DD-r2SCAN predicts that manganese incorporated on the silicon sublattice (MnSi) in Si2N2O [No. 36] (ground-state structure at each charge state q) (remark: not checked against measurements) has a relaxation volume in charge state -2 with the Fermi level at the valence band maximum of 16.5 Å^3 and a relaxation volume in charge state -2 with the Fermi level at the conduction band minimum of -3.8 Å^3.
r2SCAN predicts that cobalt incorporated on the hafnium sublattice (CoHf) in HfZrO4 [No. 7] (ordered alloy, ground-state structure in each charge state) (remark: not checked against measurements) has a relaxation volume in charge state -2 with the Fermi level at the valence band maximum of 2.4 Å^3 and a relaxation volume in charge state -2 with the Fermi level at the conduction band minimum of -1.8 Å^3.
r2SCAN gives Zr on Si's site in ZrSi2 [Cmcm] (site of multiplicity 4 and symmetry m2m, lowest such form found) a defect relaxation volume (96-site supercell) of 13.0 Å^3 and a net atomic charge of antisite Zr from Bader analysis of 0.91 e.
HSE06 gives the fluorine-vacancy pair (FO–VZn) in zincite (ZnO) (ground-state structure at each charge state q) (remark: not checked against measurements) a relaxation volume of the defect with charge 0 of 5.4 Å^3, a strain derivative of the formation energy in charge state 0 under tensile biaxial strain in the (001) plane of -60 meV/%, a strain sensitivity of the defect formation energy under [100] uniaxial tensile stress, signed minimum over orientations (q = 0) of -24 meV/% and a strain derivative of the defect formation energy for uniaxial stress along [100] (tensile strain positive), charge state 0, maximum over defect orientations of -6 meV/%.
r2SCAN gives a chromium interstitial (Cr_i) in polar orthorhombic HfO2 [No. 29] (in the most stable geometry along its diffusion pathway) (remark: not checked against measurements) a relaxation volume in charge state +3 with the Fermi level at the valence band maximum of 19.5 Å^3 and a relaxation volume in charge state +3 with the Fermi level at the conduction band minimum of 24.9 Å^3.
r2SCAN predicts that a substitutional hafnium atom (HfNb) in Nb [No. 229] has a defect relaxation volume (216-site supercell) of 3.8 Å^3, a distance from the point-defect atom to the closest niobium atom of 2.93 Å and a Bader charge of the Hf defect atom of 0.73 e.
DD-r2SCAN predicts that Si on P's site in zinc-blende InP [F-43m] (in its lowest form at each charge) has a relaxation volume in charge state -1 with the Fermi level at the valence band maximum of 4.5 Å^3, a relaxation volume in charge state -1 with the Fermi level at the conduction band minimum of -9.5 Å^3, a change in formation energy per unit tensile biaxial strain in the (001) plane for charge state -1 with the Fermi level at the valence band maximum of -18 meV/% and a strain derivative of the defect formation energy under uniaxial tension along [110], charge state -1, Fermi level at the VBM of -9 meV/%.
r2SCAN gives mercury incorporated on the silicon sublattice (HgSi) in 4H-SiC (ground-state structure at each charge state q) (remark: not checked against measurements) a relaxation volume in charge state -1 with the Fermi level at the valence band maximum of 11.6 Å^3, a relaxation volume in charge state -1 with the Fermi level at the conduction band minimum of 11.2 Å^3, a change in formation energy per unit tensile biaxial strain in the (001) plane for charge state -1 with the Fermi level at the valence band maximum of -231 meV/%, a strain derivative of the defect formation energy for uniaxial stress along [100] (tensile strain positive), charge state -1, EF at the VBM, minimum over defect orientations of -135 meV/% and a max. dE_f/dε over orientations (uniaxial stress ∥ [100], tensile ε > 0, q = -1, EF = E_VBM) of -71 meV/%.